At the r2SCAN+rVV10 level, the reaction Si-C + HBr → Si-Br + H-C of one molecule with one Si-C bond in non-crystalline SiCN hydrogenated to 39 at.% H (cell formula Si36N22C28H54) (at one 1.87 Å bond picked for a low product, with the attacked Si bonded to 1 H, 1 N and 2 C, and the leaving C to 4 Si at angles of 104°, 108° and 129° to the bond, in the product) (remark: the glass is a bond-switching model) shows a Bader charge on the attacked Si atom of 2.79 e, an atoms-in-molecules (AIM) net charge of the leaving carbon of -2.13 e, a Bader effective charge of the Br atom originating from the molecule of -0.70 e and a Bader charge q(H) of the transferred atom of 0.00 e.